Calculated properties

Calculations on AgInSe$_2$ (silver indium diselenide) [R$\bar{3}$m, #166] with r²SCAN yield a formation energy of -0.47 eV/atom. As measured, AgInSe2 (I-42d) has a formation enthalpy of -241.8 kJ/mol.

With r²SCAN, we obtain for Fe5Pd7 [C2/m] a largest atomic moment of 3.42 μB, a magnetisation of 1.23 T, a size of the spin polarisation at Fermi level of 61 % and a lead of parallel spins over the best other order of 29 meV per magnetic atom.

Calculations on a (01$\bar{1}$2) slab of SiBCP [R3m, #160] with r2SCAN+rVV10 (remark: may be polar) yield a surface energy of 2.42 J/m2.

With HSE, we obtain for AuTaN$_2$ [P$\bar{1}$, #2] a calculated band gap of 1.18 eV.

With r²SCAN, we obtain for rhombohedral Al4C3 [R-3m] an electronic permittivity by r2SCAN of 7.23.

With r²SCAN, we obtain for the (021) surface of Zr3Pt2CuInSn2 [Imm2] (remark: may be polar) a surface energy of 1.83 J/m2.

Calculations on tetragonal tantalum metal [P4$_2$/mnm, #136] with RPBE yield an adsorption energy of H by RPBE of -0.93 eV.

Calculations on Y$_3$Hf$_4$N$_8$ [R$\bar{3}$m, #166] with r²SCAN yield a shear modulus of 107 GPa and a Young's modulus of 273 GPa.

With r²SCAN, we obtain for InB$_4$O$_6$ [R$\bar{3}$, #148] a magnetic moment of 0.00 μB/atom.

Calculations on Hg$_2$In$_8$SnSe$_3$S$_{13}$ [R3m, #160] with r²SCAN yield a density of 5.34 g/cm³, an energy above competing phases of 15 meV/atom and a cohesive energy of 3.22 eV/atom.

With r²SCAN, we obtain for Hf$_3$SnO$_8$ [P2, #3] an electronic permittivity of 4.32, a lowest optical vibration at Γ of 109 cm⁻¹ and a highest vibration at Γ, with the longitudinal shift of 775 cm⁻¹.

With r2SCAN+U+rVV10, we obtain for Ca4Ag7Co15Mn6O42 [P3] a density of 5.92 g/cm³ and an energy above competing phases of 107 meV/atom.

Calculations on BaRuGeO [P4/nmm, #129] with r2SCAN+rVV10 yield a shear modulus of 42 GPa and a Young's modulus of 112 GPa.

Calculations on Co2CuTe [P-3m1] with r²SCAN yield a formation energy of 0.05 eV/atom.

Calculations on Ca7Ge9O24 [P1] with r²SCAN yield a density of 4.49 g/cm³, an energy above competing phases of 37 meV/atom and a cohesive energy of 5.33 eV/atom.

Calculations on a (0001) slab of Ti$_9$Ta$_{11}$Ge$_8$C$_{16}$ [R$\bar{3}$m, #166] (slab: large) with r²SCAN yield an adsorption energy of F by r2SCAN of -0.62 eV.

Calculations on a (110) slab of TiSi$_2$ (titanium disilicide) [I4/mmm, #139] with r²SCAN (remark: on (110), next to Si and Ti) yield an energy of H2's fragments side by side in r2SCAN of -0.49 eV.

With r2SCAN+rVV10, we obtain for Ba3BiO5 [P-1] a formation energy of -2.38 eV/atom.

With r²SCAN, we obtain for KGaMo$_3$O$_8$ [P6$_3$mc, #186] a calculated band gap of 1.05 eV.

With DD-r2SCANH with spin-orbit coupling, we obtain for SnTa$_2$O$_6$ [C2/c, #15] an excess of the least direct gap over the band gap by DD-r2SCANH of 0.02 eV.

Calculations on Rh2InGe2 [P-3m1] with GGA-PBEsol yield a magnetic moment of 0.00 μB/atom.

Calculations on neutral $\mathrm{V_{N}}$ in NaMgAlB$_{26}$C$_6$N$_{20}$ [P312, #149] with r²SCAN yield a change of the net moment by a vacancy of 0.00 μB.

With r²SCAN, we obtain for ZnFeCr$_4$O$_8$ [F$\bar{4}$3m, #216] (remark: the magnetic order is undecided) a largest atomic moment of 3.23 μB and a magnetisation of 0.16 T.

With HSE, we obtain for Cs2TiTeS2 [Cmcm] a calculated band gap of 1.84 eV.